Simulation summary

PBEsol+DMFT run on Ru2Ni3Al3Si2 [Amm2], +1% biaxial strain in the (001) plane finished: maximum long-time d-shell magnetic moment in the paramagnetic phase = 0.045 μB, max. instantaneous d moment = 1.377 μB, m*/m_band = 1.127
PBEsol+DMFT run on trigonal RbMgCrCl6 [P312, #149] finished: maximum long-time d-shell magnetic moment in the paramagnetic phase = 3.059 μB, max. instantaneous d moment = 3.213 μB